Computed values

r2SCAN predicts that CaV2O6 (calcium metavanadate) (space group C2/c) has a mean electron effective mass of 2.52 electron masses.

HSE06 gives the (0001) surface plane of Ta-Co-Au compound Ta2Co3Au2 (space group R-3m) (film thickness 19.9 Å) (remark: doubtful: it includes the strain energy of another functional's geometry) a surface energy of 1.27 J/m².